We ran r2SCAN meta-GGA on CuRh in R-3m, #166 and found that its cell volume per atom is 12.8 Å³ per atom.
When B4Fe4Nd in P4_2/n, #86 is calculated with r2SCAN meta-GGA, the cell volume per atom is 10.9 Å³ per atom.
We ran r2SCAN meta-GGA on FeSc3Te2Zr3 in P-62m, #189 (remark: With all its spins parallel, the crystal lies 32 meV per spin above this order in r2SCAN, which is far more than in the model. So its spins don't follow the model, and none of these values can be relied on) and found that its mean Fe spin magnetic moment including the spin polarization it induces is 1.5 μB.
When AgCaInZn in F-43m, #216 is calculated with r2SCAN meta-GGA, the interband contribution to ε2 at 3 eV is 9.6 and the interband contribution to ε2 at 5 eV is 5.5.